DFT results

Within r2SCAN+rVV10, the 197Au Mössbauer effect in Au1 Cs6 H5 (space group C2/m) is found to have a quadrupole splitting ΔE_Q of Au of -0.07 mm/s, a main component V_zz of the EFG tensor at Au of -0.66 ×10²¹ V/m² and an EFG asymmetry parameter η at the Au site of 0.66.

The 197Au Mössbauer effect in Au4 Ga1 Sr2 Zn2 (space group I4/mmm) was studied in DFT (r2SCAN), where its quadrupole splitting ΔE_Q of Au equals -2.88 mm/s, its main component V_zz of the EFG tensor at Au equals -27.1 ×10²¹ V/m² and its EFG asymmetry parameter η at the Au site equals 0.12.

Within r2SCAN+rVV10, BiScO₃ (010) grown on InGaAs₂ (112) [zincblende (110)] is found to have a work per unit area to separate the interface into two free surfaces of 0.81 J/m2 and an interfacial dipole energy of -0.83 eV.

Ga1 Ir1 Pd1 Sn1 Sr1 (space group P4/nmm) was studied in DFT (r2SCAN), where its magnitude of the Ir quadrupole coupling constant equals 112 MHz and its maximum iridium nuclear quadrupole resonance (NQR) frequency equals 55.8 MHz.

the a-Sc₀.₆Al₀.₄O₀.₉₁N₀.₃₉–4H-SiC interface was studied in DFT (r2SCAN) (remark: a learned potential made the glass), where its insulator density equals 3.369 g/cm3 and its optical permittivity of the dielectric equals 4.301.

Within hybrid DFT (HSE06), Ca vacancy in Ba2CaAl2As4 (space group C2/m) (remark: further charges may be stable) is found to have a (2+/0) transition level above the valence band of 0.18 eV, a (2+/0) transition level below the conduction band of 0.66 eV, a (0/2−) transition level above the valence band of 0.52 eV and a (0/2−) transition level below the conduction band of 0.32 eV.

The 193Ir Mössbauer effect in Ga1 Hf2 Ir1 (space group P2₁/m) was studied in DFT (r2SCAN), where its quadrupole splitting ΔE_Q of Ir equals 3.57 mm/s, its main component V_zz of the EFG tensor at Ir equals 23.0 ×10²¹ V/m² and its EFG asymmetry parameter η at the Ir site equals 0.23.

Ir1 Mo5 Nb6 (space group Immm) was studied in DFT (r2SCAN), where its main component V_zz of the EFG tensor at Ir equals 2.60 ×10²¹ V/m², its EFG asymmetry parameter η at the Ir site equals 0.10, its magnitude of the Ir quadrupole coupling constant equals 51.3 MHz and its maximum iridium nuclear quadrupole resonance (NQR) frequency equals 25.7 MHz.

Be1 Cl4 In2 (space group I4̄2m) was studied in r2SCAN+rVV10 shifted to the HSE06 gap, where its n at 589 nm equals 2.13.

Within r2SCAN + spin-orbit coupling, Mn2 N1 Rh1 (space group R3̄m) is found to have a manganese orbital moment m_orb for the [0.50 1 0] spin direction of 0.010 μ_B, a rhodium orbital moment m_orb for the [0.50 1 0] spin direction of 0.010 μ_B, a nitrogen orbital moment m_orb for the [0.50 1 0] spin direction of -0.002 μ_B, a manganese orbital moment m_orb for the [−0.11 −0.21 1] spin direction of 0.004 μ_B, a rhodium orbital moment m_orb for the [−0.11 −0.21 1] spin direction of -0.001 μ_B and a nitrogen orbital moment m_orb for the [−0.11 −0.21 1] spin direction of -0.001 μ_B.

In the lab, GaSb (F-43m) shows a band gap of 0.7 eV (sphalerite). GaSb-I was studied in revTPSS, where its computed smallest direct band-gap energy E_g,dir equals 0.17 eV.

Within r2SCAN + spin-orbit coupling, Fe1 Mn1 Nb6 (space group I4/mmm) is found to have a magnetic anisotropy constant K of -0.22 MJ/m³ and a magnetic anisotropy energy (MAE) of -0.089 meV per magnetic atom.

Within DFT (r2SCAN), ZrPd12Au6 (space group R-3) is found to have a main component V_zz of the EFG tensor at Au of 1.53 ×10²¹ V/m² and an EFG asymmetry parameter η at the Au site of 0.98.

Within r2SCAN+rVV10, Hg1 I3 Mg1 (space group C2/m) is found to have a main component V_zz of the EFG tensor at Hg of -30.5 ×10²¹ V/m² and an EFG asymmetry parameter η at the Hg site of 0.61.

Ba2 S5 Sn2 (space group C2/m) was studied in r2SCAN+rVV10, where its VLT (10 nm film) equals 55 %.

Fe1 Ru1 Si2 (space group P4/mmm) was studied in DFT (r2SCAN) (remark: The state that began with all its spins parallel lies 14 meV per spin above this order in r2SCAN, which is far less than in the model. So its spins don't follow the model, and none of these values can be relied on), where its mean spins by Hirshfeld partitioning (Fe) equals 0.55 μB.